Calculated properties

tetragonal tantalum trialuminide (I4/mmm, #139), D022 structure, in shear on (110) along [1-11], other stresses relaxed / DFT-r2SCAN (remark: past the first instability in r2SCAN) / stiffness of the softest long-wavelength acoustic wave (at 21% shear strain) -7.6 GPa
tetragonal tin (I41/amd, #141), white-tin-type structure, in shear on (110) along [001], other stresses relaxed / DFT-r2SCAN / stiffness of the softest long-wavelength acoustic wave (at 7% shear strain) 6.1 GPa
cubic niobium monocarbide (Fm-3m, #225), in tension along [110], other stresses relaxed / DFT-r2SCAN (remark: past the first instability in r2SCAN) / stiffness of the softest long-wavelength acoustic wave (at 10% tensile strain) 120.5 GPa / stiffness of the softest long-wavelength acoustic wave (at 12.5% tensile strain) 98.0 GPa / stiffness of the softest long-wavelength acoustic wave (at 20% tensile strain) 32.8 GPa / stiffness of the softest long-wavelength acoustic wave (at 32.5% tensile strain) -11.4 GPa
AlAs (F-43m), under a constant hydrostatic pressure of 8 GPa, in tension along [100], other stresses relaxed, stress and strain counted from the hydrostatic state / DFT-r2SCAN / stiffness of the softest long-wavelength acoustic wave (at 17.5% tensile strain) 3.2 GPa / stiffness of the softest long-wavelength acoustic wave (at 20% tensile strain) 0.7 GPa